Simulation summary

RuO4 on beta-Si3N4 (0001) having 6.0 NH2/nm² plus 6.0 NH/nm², coverage 0.67 per nm², intact by r2SCAN+rVV10 (remark: the gap nearly closes, so it's sensitive to the cell and method) → closest-contact distance between adsorbate Ru and surface N atoms not bonded to each other 3.69 Å, largest adsorption-induced change in Ru-O bond length 0.014 Å